gas-phase negative ion formation via e⁻ + GaFCl → GaF + Cl⁻ was studied in CCSD(T)//ωB97X-D3(BJ) (remark: not checked against measurements), where its thermochemical onset at 0 K equals -1.73 eV.
dissociative ionization of gas-phase MoF5Cl by electron impact to give MoF4Cl⁺ + F + 2e⁻ was studied in CCSD(T)//ωB97X-D3(BJ) (remark: not checked against measurements; some of this molecule's thresholds have a large triples correction), where its thermochemical onset at 0 K equals 13.17 eV.
Within PBEsol ΔSCF on r²SCAN geometries, Si_As in GaAs (charge -1, atom: As with 4 Ga at 2.44 to 2.47 Å, 4.0 Å from the defect) (remark: such values missed their lab check; one k-point can split like atoms by about 0.3 eV) is found to have an As 3d core-level shift relative to the perfect crystal of -0.26 eV.
Within r²SCAN, a freestanding 1.28-nm-thick (100)-oriented thin film of NiSi in #62 (20 atomic layers thick, terminated on each side by Si 0.87 Å above the next Ni plane before relaxation, current in the [010] direction at 300 K) (remark: not checked against measurements) is found to have a ballistic-limit G/W of 8.52 G₀/nm, a Sharvin conductance per unit area of 0.516 ×10¹⁵ S/m², a conductance per unit cross section relative to bulk in the ballistic limit of 0.911 and a conductivity relative to bulk at the same constant relaxation time of 0.595.
Within ωB97M-V//ωB97X-D3(BJ), the gas-phase ion-pair formation e⁻ + TaCl4(NHtBu) → TaCl4⁻ + NHtBu⁺ (rearranged) + e⁻ (remark: not checked against measurements; a ground state's spin is unsure) is found to have a thermochemical onset at 0 K of 6.37 eV.
gas-phase negative ion formation via e⁻ + PFBr2 → PBr2 + F⁻ was studied in PBE0-D3(BJ)//ωB97X-D3(BJ) (remark: not checked against measurements), where its thermochemical onset at 0 K equals 1.49 eV.
Randomly placed interstitial C atoms in TiSi2 in Fddd (11.9 per 100 lattice sites, atoms at rest, averaged over directions) was studied in r²SCAN + Kubo-Greenwood on PBEsol geometries (remark: not checked against measurements; a cell changed shape, which a film might not allow), where its residual electrical resistivity equals 211 μΩ-cm and its residual resistivity per unit defect concentration equals 18 μΩ cm per % of sites.
Ru(PF3)5 adsorbed on Ru(0001) precovered with 2.5 I per nm² (1.59 nm² cell) was studied in optB88-vdW//rev-vdW-DF2 (remark: the same calculation in rev-vdW-DF2 missed its lab check on clean surfaces; the layer has a lower arrangement that the search missed; the search may have missed a lower arrangement of the layer), where its E_ads (negative if bound) equals -0.97 eV and its ΔE_ads relative to the clean surface (positive = weaker adsorption) equals -0.23 eV.